Crystal, Symmetry, System, Theory, Remark, Substitution energy [eV]
Hf2ZrSnSe8, P3m1, "Sb substituting for Se (site 2 of 8), 1 in 24", HSE06+D3(BJ), doubtful: it includes the strain energy of another functional's geometry, 2.73
Ga3AlN2P2, "P3m1, #156", "C_N (next to 1 Al and 3 Ga), 1 out of 8", WC, doubtful: it includes the strain energy of another functional's geometry, 2.07
Pt3SSe3Te2, "Cm, #8", "Sb_Te (site 2 of 2), 1 out of 12", r2SCAN+D3(BJ), -, -0.06
Nb3In, Pm-3n, "Na substituting for In, 1 in 8", r²SCAN, -, 3.66